First-principles data

We ran r2SCAN+D3(BJ) on a neutral vacant O site in cubic Y₂O₃ (40 atoms per supercell) and found that its calculated width of the largest electronic gap close to E_F is 3.192 eV and its calculated gap between the highest occupied and lowest unoccupied levels is 1.322 eV. When undoped Y2O3 (Ia-3) is measured, the band gap is 5.6 eV (approximate).
We ran HSE06@PBE on the neutral Sn self-interstitial in trigonal ordered Sn₀.₂Si₀.₈C (P3m1, trigonal) (30 atoms per supercell) and found that its calculated width of the largest electronic gap close to E_F is 1.320 eV and its calculated gap between the highest occupied and lowest unoccupied levels is 1.320 eV.
When a neutral Ga vacancy (site 1 of 2) in Ga4Al2P3Sb3 (P-4m2) (24-atom cell) is calculated with GGA-PBE, the calculated width of the largest electronic gap close to E_F is 0.359 eV and the calculated gap between the highest occupied and lowest unoccupied levels is 0.000 eV.
When Ba substituting for Cs in rhombohedral ordered Cs₀.₅K₀.₅H (R3̄m, rhombohedral) (sublattice concentration 1/7) is calculated with LDA, the calculated width of the largest electronic gap close to E_F is 2.004 eV and the calculated gap between the highest occupied and lowest unoccupied levels is 0.000 eV.
When a freestanding sheet of BiIr₂NbS₈ is calculated with PBE0, the calculated width of the largest electronic gap close to E_F is 1.589 eV and the calculated gap between the highest occupied and lowest unoccupied levels is 1.589 eV.
We ran HSE06 on a freestanding sheet of Sc₄SSe₃Te₂ and found that its calculated width of the largest electronic gap close to E_F is 1.180 eV and its calculated gap between the highest occupied and lowest unoccupied levels is 1.180 eV.
We ran r2SCAN+rVV10 on cubic Cs₂GeCl₆ (Fm3̄m, cubic) and found that its calculated width of the largest electronic gap close to E_F is 2.993 eV and its calculated gap between the highest occupied and lowest unoccupied levels is 2.550 eV.
We ran HSE06+D3(BJ) on Si substituting for Sb in a sheet of BiSbSe₂Te (sublattice concentration 1/7) (remark: doubtful) and found that its calculated width of the largest electronic gap close to E_F is 0.554 eV.
When trigonal CdZn₂Se₃ (P3m1, trigonal) is calculated with PBE0, the calculated width of the largest electronic gap close to E_F is 2.438 eV and the calculated gap between the highest occupied and lowest unoccupied levels is 2.438 eV.
We ran r2SCAN+D3(BJ) on Ta substituting for Mo in trigonal WMoS₃Se (P3m1, trigonal) (sublattice concentration 1/4) and found that its calculated width of the largest electronic gap close to E_F is 0.771 eV and its calculated gap between the highest occupied and lowest unoccupied levels is 0.000 eV.
We ran HSEsol on a neutral vacant Cl site in a sheet of TiAsCl (36 atoms per supercell) and found that its calculated width of the largest electronic gap close to E_F is 0.694 eV, its calculated gap between the highest occupied and lowest unoccupied levels is 0.510 eV and its maximum local spin moment is 0.077 μ_B.
We ran GGA-PBEsol on a neutral Zn-on-Mo antisite in Ba2ZnMoO6 (Fm-3m) (40-atom cell) and found that its calculated width of the largest electronic gap close to E_F is 1.963 eV and its calculated gap between the highest occupied and lowest unoccupied levels is 0.000 eV.